Simulation summary

NiCuAl2 (P4/mmm), (110) surface, 10.2 Å film by PBE => work function 4.63 eV
rutile VO2, (100) facet, 9.1-Å-thick slab by PBE => work function 5.61 eV; vs experimental value: VO2 (P21/c): work function = 4.81 eV
B19 MoIr (Pmma), (001) surface, 9.7 Å film by PBEsol => work function 5.26 eV
La3In, thin film exposing the (111) face, roughly 9 angstroms thick by HSE06 (remark: doubtful: this k-mesh is coarse for a metal) => work function 3.10 eV
MgTiO3, neutral Ti-on-Mg antisite in a sheet, 30-atom cell by WC (remark: doubtful) => work function 2.48 eV
WIr, thin film exposing the (100) face, thickness ~11 Å, Rh replacing the outermost Ir atoms by LDA => work function 5.15 eV
GeSb2Te4 (R3m), atomically thin sheet, number of layers: 2 by rev-vdW-DF2 (remark: doubtful) => work function 4.41 eV
Fe2B (I4/mcm), (101) facet, 6.4-Å-thick slab by PBE => work function 3.94 eV; vs experimental value: Fe2B (I4/mcm): work function = 3.3 eV
Hf2ZrC3 (Immm), (001) facet, 4.9-Å-thick slab by PBE => work function 3.58 eV
ordered Si1.5Ge0.5C (Imm2), (100) facet, 4.8-Å-thick slab by PBE => work function 5.05 eV
ordered In0.5Ga0.5Se (P4/mmm), (110) facet, 5.7-Å-thick slab by PBEsol => work function 4.45 eV
MoP (P-6m2), (11-20) surface, 4.8 Å film by PBEsol => work function 4.76 eV